Calculated properties

| Formula | Symmetry | Case | Theory | Remark | Result |
|---|---|---|---|---|---|
| Mn4HfAs2(100) surface | No. 136 | 10.4 Å film | rVV10 | doubtful | vacuum work function 4.4 eV |
| Al3Ga5As7Sb | No. 6 | neutral vacant As site (Va_As) (site 2 of 7), 32-atom cell | DFT-HSE06 | - | computed energy separation between the highest filled and lowest empty states 0.000 eV |
| Ba2CuO3 | Immm | As substituting for Cu, 1 in 5 | AM05 | doubtful: it includes the strain energy of another functional's geometry | substitution energy E_sub -0.4 eV |
| ZnMn | No. 221 | - | PBEsol+DMFT | - | largest lasting magnetic moment of any d shell in the paramagnetic regime 2.911 Bohr magnetons; highest instantaneous on-site magnetic moment of the d electrons 3.181 Bohr magnetons |
| Ag2AuPt | No. 187 | - | DFT (LDA) | doubtful: it includes the strain energy of another functional's geometry | formation enthalpy 0.0 eV per atom |
| Au2Sr4O | No. 139 | - | DFT-r2SCAN | - | DOS near E_F (about ±0.4 eV) 0.485 states/eV per atom |
| LaCsTe2(11-20) surface | No. 166 | 11.7 Å film | r2SCAN+D3(BJ)-ATM | - | EA 2.5 eV |
| CsICl6 | No. 166 | neutral vacant Cs site (Va_Cs), 32-atom cell, from the pure elements | vdW-DF3-opt1 | doubtful: it includes the strain energy of another functional's geometry | formation energy 5.9 eV |
| Ti4SbN2S | P-6m2 | neutral N vacancy, 32-atom cell | r2SCAN+SOC | - | DOS near E_F (about ±0.4 eV) 0.561 states/eV per atom |
| cation-ordered rock-salt trilithium niobate | - | - | DFT (LDA) | - | computed maximum gap around the Fermi energy 3.988 eV; computed energy separation between the highest filled and lowest empty states 3.988 eV |
| V3Mn3Si2 | No. 224 | - | MACE-MPA-0 (machine-learned potential) | - | formation enthalpy -0.3 eV per atom |
| TaNa2RbSe4(100) surface | No. 121 | 15.1 Å film | r2SCAN+D3(BJ) | - | EA 3.8 eV |